DFT results

[PBEsol ΔSCF on r2SCAN+rVV10 geometries] clean Rh(111) surface, surface Rh atom (bonded to 9 Rh, and to N and Zr of the adsorbate; 0.2 Å above the adsorbate-free surface's top heavy atom; one of 3 alike) beside intact adsorbed Zr(NMe2)4, adsorbed at a surface density of 1.01 × 10¹⁴ per cm² (remark: its lab check passed, but had no case like this): Fermi-referenced Rh 3d5/2 XPS binding energy calibrated to a single measured peak = 307.14 eV, Rh 3d5/2 BE shift from the substrate signal = -0.08 eV